{"formula": "C6H9TlF3NO", "sg": "No. 14", "xc": "HSE06+D3(BJ)", "E_form [eV per atom]": -0.56}